Calculated properties

Q: What does r2SCAN meta-GGA give for the neutral Va_Pt defect in La3Pt2NiIn3 (P31m) (27-atom cell)?
A: The average outward displacement of the defect's nearest neighbors is 0.030 Å and the displacement d_max of the most displaced host atom is 0.043 Å.

Task: estimate the r2SCAN meta-GGA result for the neutral Va_In defect in ZnInNO (Pmc2_1) (32-atom cell).
Answer: average outward displacement of the defect's nearest neighbors 0.241 Å and displacement d_max of the most displaced host atom 0.334 Å